Formula & Space group & Functional & Remark & Result \\
\hline
cubic Ba$_{2}$AuBi & Fm-3m & HSE06, with r2SCAN's spin-orbit correction & - & calculated energy gap of the photodiode's absorbing layer 0.56 eV \\
tetragonal GdRuSb$_{2}$ & P4/nmm & r2SCAN+DMFT at 600 K with a fixed double counting & - & resistivity change with the assumed scattering rate scaled by 0.1 89 % \\
orthorhombic CsZnScTe$_{3}$ & Cmcm & G0W0 with spin-orbit coupling & - & calculated electronic band gap 2.04 eV \\
triclinic GaTiF$_{6}$ & P-1 & r2SCAN+U & - & crystal density 3.84 g/cm³; energy relative to the most stable decomposition products 0 meV atom⁻¹ \\
Heusler ScPd$_{2}$Al & - & r2SCAN meta-GGA & - & total magnetic moment per atom 0.00 μB per atom \\
ScGe & Cmcm & r2SCAN meta-GGA & - & heat of formation -0.90 eV per atom \\
CaZn5 & P6/mmm & r2SCAN meta-GGA & - & r2SCAN electron-phonon resistivity at 300 K in the lowest-resistivity direction 9.42 micro-ohm cm \\
cubic Mg$_{4}$Rh$_{7}$P$_{6}$ & Im-3m & r2SCAN+rVV10, with independent particles & - & imaginary refractive index k of the film at 365 nm 2.77; thin-film refractive index (n) at λ = 365 nm 2.19 \\
tetragonal Li$_{4}$OsO$_{5}$ & I4/m & r2SCAN meta-GGA & - & total magnetic moment per atom 0.00 μB per atom \\
Pr2Co15Ga2 & R-3m & r2SCAN meta-GGA & 4f moments left out & total magnetic moment per atom 1.26 μB per atom \\
AgZnInTe3 & I-42d & r2SCAN meta-GGA & - & cell volume per atom 32.1 Å³/atom \\
triclinic Ba$_{4}$Ge$_{2}$Te$_{5}$Se$_{3}$ & P1 & r2SCAN+rVV10 & - & heat of formation -1.39 eV per atom \\
Mg2CdTe3 & Cc & HSE06 hybrid DFT & - & total magnetic moment per atom 0.00 μB per atom \\
hexagonal Li$_{5}$Sn & P6/mmm & anisotropic Eliashberg theory in r2SCAN & - & anisotropic Eliashberg T$_{c}$ (r2SCAN) 1.9 K \\
orthorhombic Sc$_{5}$As$_{4}$S & Immm & r2SCAN meta-GGA & - & crystal density 4.63 g/cm³; energy relative to the most stable decomposition products 3 meV atom⁻¹; cohesion energy 5.18 eV per atom; N(E$_{F}$) 0.20 per eV per atom \\
Ga7AlSb8 & F-43m & r2SCAN meta-GGA & - & modulus of rigidity (G) 34 GPa; Young's modulus 85 GPa \\
monoclinic Na$_{5}$GaGe$_{2}$(110) surface & P2$_{1}$/m & r2SCAN meta-GGA & - & surface energy 0.37 J/m² \\
orthorhombic MgCdSe$_{2}$ & Pna2$_{1}$ & r2SCAN+rVV10 & - & cell volume per atom 27.1 Å³/atom \\
trigonal KAlMo$_{2}$O$_{8}$ & P-3m1 & r2SCAN meta-GGA & - & calculated electronic band gap 4.36 eV \\
tetragonal Ce$_{3}$BiO$_{4}$ & P4/mmm & r2SCAN meta-GGA & - & cell volume per atom 18.9 Å³/atom \\
orthorhombic Hg$_{2}$CdTe$_{2}$S & Imm2 & r2SCAN+rVV10 & - & cell volume per atom 31.3 Å³/atom \\
TbMoO4Cl & C2/m & r2SCAN+rVV10 & - & K$_{0}$ 82 GPa \\
tetragonal Sc$_{3}$Mg$_{2}$Pd$_{3}$ & P4/mmm & r2SCAN meta-GGA & - & total magnetic moment per atom 0.00 μB per atom \\
tetragonal Pd$_{4}$Pt$_{4}$Sn & I4/mmm & r2SCAN+rVV10 & - & cell volume per atom 15.3 Å³/atom \\